GaIn7N8 in Pmm2, orthorhombic by DFT-PBEsol → volume 15 Å³/atom
InGa2P3 in P3m1, trigonal by GFN1-xTB (tight binding) → volume 23 Å³/atom
Ga4AsSb3 in P3m1, trigonal by PET-MAD-S 1.6 (machine-learned potential) → volume 27 Å³/atom
SnSi3 in P3m1, trigonal, at p = 2 GPa by DFT-r2SCAN → volume 23 Å³/atom